Calculated properties

[r2SCAN] rhombohedral LiF2H [R-3m]: hole mass (harmonic mean over directions) = 3.762 m_e
[r²SCAN+D3(BJ)] C10H8BrN3O2 [P21/m], -1% biaxial strain in the (001) plane (remark: doubtful): mean electron effective mass = 8.08 electron masses
[LDA] ZrTi2V6 [C2/m], at 15 GPa: density of states within about 0.2 eV of the Fermi level = 1.509 states/eV per atom
[PBEsol] tetragonal CaNi2As2 [P4/nmm] (remark: doubtful): density of states within about 0.2 eV of the Fermi level = 0.601 states/eV per atom
[r²SCAN-L] tetragonal ZnCdTe2 [P-4m2], +1.5% uniaxial strain along [110]: calculated smallest direct gap = 1.184 eV
[v2-sregTM] rhombohedral Ni2SSe2 [R-3m], at 1.5 GPa: density of states within about 0.2 eV of the Fermi level = 0.627 states/eV per atom
[TM] monoclinic SrMnCl4 [P2/m], spins parallel: net magnetic moment = 0.83 μB per atom
[LDA] hexagonal YAgAl [P-62m]: density of states within about 0.2 eV of the Fermi level = 0.630 states/eV per atom
[PBEsol+U] rhombohedral MgNiSn2O6 [R3], no spin: volume = 11.1 Å³ per atom
[WC] orthorhombic KO [Cmce]: calculated smallest direct gap = 2.537 eV
[r2SCAN] tetragonal VO [P4/nmm]: lattice constant a = 2.841 Å, lattice constant c = 4.383 Å, density = 6.286 g/cm³, mean distance to the nearest neighbour = 2.064 Å [expt.: VO (cubic, defect NaCl type, Fm-3m): density = 5.76 g/cm³]
[MACE-MPA-0 (machine-learned potential)] hexagonal BaCaPH [P63mc]: volume = 26.6 Å³ per atom
[DSH] triclinic C4Br4S3 [P-1], +0.75% biaxial strain in the (010) plane: calculated band gap = 4.05 eV
[LDA] rhombohedral PbAs2S4 [R-3m]: calculated band gap = 0.79 eV
[PBEsol+DMFT] Hf8NiCo3 [P4/mmm], +0.75% biaxial strain in the (001) plane: calculated band gap = 0.00 eV
[rev-vdW-DF2] trigonal WV2S2Se4 [P3m1]: volume = 19.8 Å³ per atom
[PBEsol] rhombohedral In6AlP5Sb2 [R3m]: volume = 27.1 Å³ per atom
[PBEsol] SrCa4Mg [P4/mmm]: bulk modulus = 18 GPa
[r2SCAN] ZnSiO3 ilmenite, +3.6% uniaxial strain along [0001]: energy relative to the unstrained cell = 9.869 meV/atom, uniaxial stress, positive in tension = 9.717 GPa
[rev-vdW-DF2] trigonal Nb2ZrSeTe5 [P3m1]: density of states within about 0.2 eV of the Fermi level = 0.672 states/eV per atom
[r²SCAN+rVV10] L12 CoPt3 (remark: doubtful: it includes the strain energy of another functional's geometry): formation energy = -0.07 eV per atom
[r2SCAN] monoclinic Mn3Ag5 [P2/m]: volume = 16.8 Å³ per atom
[r2SCAN] tetragonal LiZn2AlSe4 [I-4], on the lattice of LiCd2AlSe4: mean electron effective mass = 0.18 electron masses
[SevenNet-l3i5 (machine-learned potential)] rhombohedral IrInF6 [R-3m]: elastic constant C11 = 6.77 GPa, elastic constant C12 = 2.68 GPa, elastic constant C13 = 11.41 GPa, elastic constant C33 = 130.9 GPa, elastic constant C44 = 6.27 GPa
[HSE12] cubic Pt7Cu [Fm-3m], at 5 GPa: density of states within about 0.2 eV of the Fermi level = 0.590 states/eV per atom
[PBEsol+D3(BJ)] tetragonal SrSb4O6Br2 [I4/mmm], +1.5% biaxial strain in the (001) plane: calculated band gap = 0.00 eV
[GW (G0W0@PBE)] Cd4SSe3 [Pmm2]: calculated band gap = 1.29 eV
[r2SCAN] tetragonal CaGa2S4 [I422] (remark: doubtful): mean electron effective mass = 0.43 electron masses
[MACE-MPA-0 (machine-learned potential)] orthorhombic Ag2HgSnSe4 [Pmn21], +2% uniaxial strain along [001]: energy relative to the unstrained cell = 1.831 meV/atom, uniaxial stress, positive in tension = 1.014 GPa
[r²SCAN+rVV10] orthorhombic AlBN2 [Pmma]: lattice constant a = 6.767 Å, lattice constant b = 2.743 Å, lattice constant c = 4.988 Å, density = 2.360 g/cm³, mean distance to the nearest neighbour = 1.535 Å
[MS2] Ba2SbVN4 [P4mm] (remark: doubtful: it includes the strain energy of another functional's geometry): formation energy = -0.48 eV per atom
[r2SCAN] rhombohedral Ca4HgSn2 [R-3m]: density = 4.516 g/cm³, mean distance to the nearest neighbour = 3.268 Å, lattice constant a = 5.380 Å, lattice constant c = 26.33 Å, mean distance from the Hg site to its 8 nearest neighbours = 3.289 Å